[r²SCAN] O'3-sodium nickel oxide, -1.5% (001) biaxial strain: longest Na–X distance (X = first-shell neighbor) = 2.326 Å, ε_⊥ (normal to the (001) plane) = 0.965 %
[PBEsol] Na2FeC5N6H4O3 [Pnnm, orthorhombic]: longest Na–X distance (X = first-shell neighbor) = 2.526 Å
[r²SCAN] Na2NiO2 [Immm, orthorhombic], -1.5% (100) biaxial strain: longest Na–X distance (X = first-shell neighbor) = 2.275 Å, ε_⊥ (normal to the (100) plane) = 0.437 %
[PBEsol] ferruccite (sodium tetrafluoroborate) [Cmcm, orthorhombic], under uniaxial strain of +1.2% in the [001] direction: longest Na–X distance (X = first-shell neighbor) = 2.543 Å, ⟨ε_⊥⟩ = -0.175 %
[HSE06] Na5HF4 [C2/m, monoclinic], +1% (010) biaxial strain: longest Na–X distance (X = first-shell neighbor) = 2.375 Å, ε_⊥ (normal to the (010) plane) = -0.566 %
[HSE06] NaTiSe4 [P21/c], +3% biaxial strain in the (010) plane: longest Na–X distance (X = first-shell neighbor) = 3.635 Å, ε_⊥ (normal to the (010) plane) = -2.319 %
[r²SCAN] NaH6PO6 [P212121, orthorhombic]: longest Na–X distance (X = first-shell neighbor) = 2.494 Å
[PBEsol] NaHg [Cmcm], at 2 GPa: longest Na–X distance (X = first-shell neighbor) = 4.353 Å, volumetric strain = -8.986 %
[HSE06+D3] NaTaI6 [C2/m], +2% biaxial strain in the (010) plane: longest Na–X distance (X = first-shell neighbor) = 3.498 Å, ε_⊥ (normal to the (010) plane) = -0.982 %
[r²SCAN] Na6CdSn2 [C2/m, monoclinic], -3% (100) biaxial strain (remark: doubtful: two programs disagree under PBEsol): longest Na–X distance (X = first-shell neighbor) = 3.864 Å
[HSE06] Na3CrH6 [C2/m, monoclinic], -1.5% (001) biaxial strain: longest Na–X distance (X = first-shell neighbor) = 2.428 Å, ε_⊥ (normal to the (001) plane) = 1.058 %
[r²SCAN] Na2Ba2UO2S4 [P-1], +3% biaxial strain in the (001) plane: longest Na–X distance (X = first-shell neighbor) = 2.497 Å
[r²SCAN] Na5AgAs2S8 [Pm, monoclinic], under uniaxial strain of -0.75% in the [010] direction: longest Na–X distance (X = first-shell neighbor) = 2.803 Å